Computed values

Q: What does r2SCAN+rVV10, averaged at 300 K give for Sr₃PbS₄ [I4/mmm]?
A: The mean hole effective mass mh* is 0.29 m0.

Task: estimate the r2SCAN+U, averaged at 300 K result for Bi2CoMnO6 [P21/c].
Answer: mean hole effective mass mh* 1.34 m0

Task: estimate the r2SCAN+rVV10, averaged at 300 K result for KAgGaAlO₄ [P2₁].
Answer: mean hole effective mass mh* 6.29 m0

Task: estimate the r2SCAN+D4, without spin-orbit coupling, averaged at 300 K result for bismuthinite (bismuth(III) sulfide).
Answer: mean hole effective mass mh* 1.41 m0

Task: estimate the r2SCAN, averaged at 300 K, over all directions result for MgZn4InAlO8 [P21/c].
Answer: mean hole effective mass mh* 2.31 m0

Task: estimate the r2SCAN+U, averaged at 300 K result for bismuth nickel manganese oxide [C2/c].
Answer: mean hole effective mass mh* 2.22 m0

Task: estimate the r2SCAN, without spin-orbit coupling, averaged at 300 K, over all directions result for SrSe₂ [P6₃/mmc].
Answer: mean hole effective mass mh* 1.65 m0

Task: estimate the r2SCAN+U, averaged at 300 K result for Tl₂NiMnO₆ [R3].
Answer: mean hole effective mass mh* 3.67 m0

Q: What does r2SCAN+rVV10, averaged at 300 K give for ZnInOF₃ [Amm2]?
A: The mean hole effective mass mh* is 6.04 m0.

Task: estimate the r2SCAN, without spin-orbit coupling, averaged at 300 K, over all directions result for Mg4SiN4 [Cmcm].
Answer: mean hole effective mass mh* 1.99 m0

Q: What does r2SCAN+rVV10, averaged at 300 K give for PbBiHfO4Cl [P21/c]?
A: The mean hole effective mass mh* is 5.34 m0.

Q: What does r2SCAN, averaged at 300 K, over all directions give for GeSiBr [P3̄m1]?
A: The mean hole effective mass mh* is 0.53 m0.

Q: What does r2SCAN+rVV10, without spin-orbit coupling, averaged at 300 K, over all directions give for SrPdO₃ [Pnma]?
A: The mean hole effective mass mh* is 2.94 m0.

Task: estimate the r2SCAN, averaged at 300 K, over all directions result for PZT 50/50 [P4mm].
Answer: mean hole effective mass mh* 0.61 m0

Q: What does r2SCAN+U, averaged at 300 K give for Tl₂CoMnO₆ [R3]?
A: The mean hole effective mass mh* is 1.40 m0.

Task: estimate the r2SCAN, averaged at 300 K, over all directions result for NaCd₂InS₄ [I4̄2m].
Answer: mean hole effective mass mh* 1.02 m0

Task: estimate the r2SCAN+rVV10, averaged at 300 K result for Bi₂HfO₄S [P2₁/c].
Answer: mean hole effective mass mh* 1.27 m0

Task: estimate the r2SCAN, averaged at 300 K, over all directions result for SrAl2GeO6 [P21/c].
Answer: mean hole effective mass mh* 7.12 m0

Q: What does r2SCAN+rVV10, without spin-orbit coupling, averaged at 300 K, over all directions give for platinum disulfide [Fd3̄m]?
A: The mean hole effective mass mh* is 2.03 m0.

Task: estimate the r2SCAN, averaged at 300 K, over all directions result for Ba₂ZnS₃ [Pnma].
Answer: mean hole effective mass mh* 1.52 m0

Task: estimate the r2SCAN+U, without spin-orbit coupling, averaged at 300 K, over all directions result for KTl₃Cu₄O₄ [C2].
Answer: mean hole effective mass mh* 2.15 m0

Q: What does r2SCAN, averaged at 300 K, over all directions give for aluminium chloride [R3̄c]?
A: The mean hole effective mass mh* is 1.28 m0.

Q: What does r2SCAN, averaged at 300 K, over all directions give for lithium metathiogermanate [P6₁]?
A: The mean hole effective mass mh* is 1.55 m0.

Task: estimate the a calculation of effective masses (r2SCAN on HSE06's structure, without spin-orbit coupling) result for AcCrS₃ [Pnma].
Answer: mean hole effective mass mh* 0.85 m0, smallest principal effective mass of holes 0.38 m0, largest principal effective mass of holes 2.33 m0, m*_DOS,h 1.22 m0, energy separation to the next band at the valence band maximum 0.18 eV and minimum VB1–VB2 splitting over states near the VBM 0.10 eV

Task: estimate the r2SCAN, averaged at 300 K, over all directions result for BaY6Si3B6O24F2 [P3m1].
Answer: mean hole effective mass mh* 15.12 m0

Q: What does r2SCAN, averaged at 300 K, over all directions give for KSbO(OH)₄ [P1̄]?
A: The mean hole effective mass mh* is 5.49 m0.

Task: estimate the r2SCAN, averaged at 300 K, over all directions result for NH4AlGeO4 [Pna21].
Answer: mean hole effective mass mh* 7.25 m0

Q: What does r2SCAN, without spin-orbit coupling, averaged at 300 K, over all directions give for Ge₄CO₆ [F4̄3m]?
A: The mean hole effective mass mh* is 12.89 m0.

Q: What does r2SCAN, averaged at 300 K, over all directions give for SnGeSeS [Pmn21]?
A: The mean hole effective mass mh* is 0.52 m0.